{"formula": "amorphous InGaZnO4 (a-InGaZnO4)", "case": "O atom (bonded to 1 In and 2 Ga; 2.71 Å from the defect) at interstitial H (charge -1; as H on metal; nearest metals In at 2.1 Å, In at 2.1 Å, Zn at 2.7 Å, Ga at 2.7 Å and In at 2.7 Å)", "xc": "r²SCAN", "remark": "not checked against measurements; a learned potential made the glass; usually not the lowest form at this charge; without the cell's charged background, about 0.2 eV higher per unit of positive charge; with the core hole its sign may differ", "O 1s binding energy shift without final-state effects, relative to the O average in the defect-free film [eV]": 0.23, "defect-induced initial-state shift in the O 1s binding energy of the same atom [eV]": -0.20}